Q: What does DFT (r2SCAN) give for Gd2In [P6_3/mmc]?
A: The real permittivity ε′ at 633 nm is -0.36 and the imaginary part of the dielectric function at 633 nm is 16.

Q: What does DFT (r2SCAN) give for MnRh4Ga3 [Pmmm]?
A: The net magnetic moment μ is 0.59 Bohr magnetons per atom.